formula, symmetry, theory, D(E_F) [per eV per atom]
In1 Y3, Immm, r²SCAN, 0.84